Calculated properties

ZnSn2Bi(11-20) (R3m, rhombohedral), slab thickness = 6.5 Å / DFT-PBEsol (remark: doubtful) / work function: 4.18 eV
Mg2C3 (magnesium sesquicarbide) (C2/m, monoclinic), (010) surface plane, slab thickness = 11.6 Å / r2SCAN+rVV10 / IP: 4.33 eV
W2Pt3Pd(110) (Pmm2, orthorhombic), slab thickness = 6.8 Å / vdW-DF2 (remark: doubtful: it includes the strain energy of another functional's geometry) / surface energy per unit area: 1.43 J/m2
ordered Hg0.6Zn0.4Se0.2Te0.8(010) (Imm2, orthorhombic), slab thickness = 8.9 Å / r2SCAN+D4 / E_vac − E_CBM: 4.12 eV